We ran r²SCAN on CoFePt<sub>2</sub> (Imm2) and found that its volume is 14 Å³/atom.